{"compound": "TiN(111) with 1 ML NH on the next N sites and adsorbed Co(CO)3(NO)", "system": "intact molecule, surface coverage 1.08 nm^-2", "method": "r²SCAN+rVV10", "remark": "an idealized termination", "shortest nonbonded distance from adsorbate Co to surface H [Å]": 2.79, "largest change in Co-N bond length on adsorption [Å]": 0.027, "largest change in N-O bond length on adsorption [Å]": 0.012}